When Ni2Sn (Fd-3m) is calculated with r2SCAN meta-GGA, the ρ is 9.54 g cm⁻³, the cohesive energy (E_coh) is 4.13 eV/atom and the N(EF) is 0.38 per eV per atom.

When B2 PdCu is calculated with r2SCAN meta-GGA, the ρ is 10.67 g cm⁻³, the cohesive energy (E_coh) is 4.12 eV/atom and the N(EF) is 0.554 per eV per atom.